Calculated properties

Calculations on BaHfTe3 (Pnma, no. 62) with r2SCAN+rVV10 yield a ΔE(VB1–VB2) of 0.00 eV.
Calculations on KAuZrS3 (P2_1/m, no. 11) with r2SCAN yield a ΔE(VB1–VB2) of 0.95 eV.
Calculations on K3La2AcS6 (C2/m, no. 12) with r2SCAN+rVV10 yield a ΔE(VB1–VB2) of 0.00 eV.
Calculations on Li8P2S (Immm, no. 71) with r2SCAN yield a ΔE(VB1–VB2) of 0.08 eV.
With r2SCAN, we obtain for BiMgF5 (P21/c) a ΔE(VB1–VB2) of 0.00 eV.
With r2SCAN+rVV10, we obtain for Fr2LiBr3 (Cmcm) a ΔE(VB1–VB2) of 0.00 eV.
With r2SCAN, we obtain for La3ZnAlS7 (P6_3, no. 173) a ΔE(VB1–VB2) of 0.00 eV.
With r2SCAN, we obtain for Cs2Pb3 (C2/c, no. 15) a ΔE(VB1–VB2) of 0.43 eV.
With r2SCAN, we obtain for K3TlY2O6 (C2/m, no. 12) a ΔE(VB1–VB2) of 0.00 eV.
Calculations on C5H4O3 (P21/c) with r2SCAN+rVV10 yield a ΔE(VB1–VB2) of 0.00 eV.
Calculations on C10H10B2N4 (P2_1/m, no. 11) with r2SCAN+rVV10 yield a ΔE(VB1–VB2) of 0.00 eV.
With r2SCAN, we obtain for SrGa2P2 (P2_1/c, no. 14) a ΔE(VB1–VB2) of 0.07 eV.
With r2SCAN+rVV10, we obtain for SbI3Cl8 (P-1, no. 2) a ΔE(VB1–VB2) of 0.26 eV.
Calculations on Cs2RbAu3 (P4/mmm, no. 123) with r2SCAN yield a ΔE(VB1–VB2) of 0.97 eV.
With r2SCAN+rVV10, we obtain for KLiAg2I4 (I222) a ΔE(VB1–VB2) of 1.13 eV.
Calculations on Na2MgCuH5 (Cmc2_1, no. 36) with r2SCAN yield a ΔE(VB1–VB2) of 0.08 eV.